Q: What does r²SCAN give for slip by 1/2[1-10] on the (111) plane in InAs (F-43m, cubic) (shuffle-type slip, 10×10²⁰ h⁺/cm³ of free carriers) (remark: not checked against measurements)?
A: The unstable stacking energy, atoms relaxed only perpendicular to the fault plane is 830 mJ/m², the normalised shear displacement at the peak of the γ-line, out-of-plane relaxation only is 0.5 and the τ<sub>max</sub> (relaxed only along the normal) is 6.51 GPa.